Simulation summary

reaction Ir(acac)(CO)2* + O* → Ir(CH3C(O)CHC(CH2)O)(CO)2* + OH* on Ir(100), acac: acetylacetonate by optB88-vdW//rev-vdW-DF2 (remark: the same calculation in rev-vdW-DF2 missed its lab check; no saddle was found on the path) -> barrier along the proposed path, relative to the separately adsorbed reactants 0.76 eV
elementary step RhCl(PF3)2* + Zn* ⟶ Rh(PF3)2* + ZnCl* on Zn-precovered Rh(111) at 15.9 Zn per nm², 1.57 nm² cell by optB88-vdW//rev-vdW-DF2 (remark: the same calculation in rev-vdW-DF2 missed its lab check on clean surfaces' barriers; it may split as it lands; the barrier may be too low, as DFT didn't follow the whole path; no saddle, as the path falls straight to the products; the top lies below the separated reactants or products) -> barrier along the proposed path, relative to the separately adsorbed reactants -0.15 eV